Simulation summary

Formula, Space group, System, Functional, Remark, Result, expt.
Sb3GaSe4Te2, #8, -, LDA, without LO-TO splitting, highest-frequency Γ mode without LO–TO splitting 196 cm⁻¹, -
SnSi7, P3m1, "neutral Si vacancy (site 7 of 7), 32-atom cell", GFN1-xTB (tight binding), -, mean density of states in a window of roughly ±0.4 eV centred on E_F 0.235 states/eV per atom, -
Sn3Si4, #8, -, PBEsol, -, mean density of states in a window of roughly ±0.4 eV centred on E_F 0.181 states/eV per atom, -
zircon-type LuPO4, I41/amd, -, PBE+D3(BJ), -, calculated widest gap in the density of states around E_F 6.066 eV; calculated energy gap between occupied and unoccupied states 6.066 eV, band gap 8.27 eV (approximate value)
ZnInAlO4, #74, -, SevenNet-l3i5 (machine-learned potential), -, average volume per atom 11.5 Å³/atom, -
MgP2SnS6, C2, "sheet, 2 layers", r²SCAN+rVV10, -, hole effective mass m_h* harmonically averaged over directions 0.868 mₑ, -
La3Sn7, #65, "(100)-oriented surface, 9.1 Å thick layer", PW91, doubtful, mean density of states in a window of roughly ±0.2 eV centred on E_F 0.484 states/eV per atom, -
InGaSSe, R3m, "sheet, 1 layer", PBE+D3(BJ), -, average nearest-neighbour interatomic distance 2.511 Å; height difference Δz between the highest and lowest atoms 5.052 Å; lattice parameter along the a axis 3.794 Å, -